Calculations on cuprite Cu2O (strained +1.5% in shear between [001] and [110]) with DFT (PBE) yield a lowest Γ-point phonon frequency excluding acoustic modes (imaginary reported as negative) of 69.03 1/cm.
Calculations on K3NbO8 in I-42m with DFT (PBE) yield a lowest Γ-point phonon frequency excluding acoustic modes (imaginary reported as negative) of 28.77 1/cm, an average electronic part of the relative permittivity of 2.681, a directionally averaged long-wavelength refractive index of 1.637 and a signed birefringence (n_ε − n_ω) of -0.007.
Calculations on a sheet of HgI2 with DFT (r2SCAN) yield a lowest Γ-point phonon frequency excluding acoustic modes (imaginary reported as negative) of 21.11 1/cm.
Calculations on SnSi2Ge3 in P3m1 (under uniaxial strain of -1% in the [0001] direction) with GFN1-xTB (tight binding) yield a lowest Γ-point phonon frequency excluding acoustic modes (imaginary reported as negative) of 36.84 1/cm.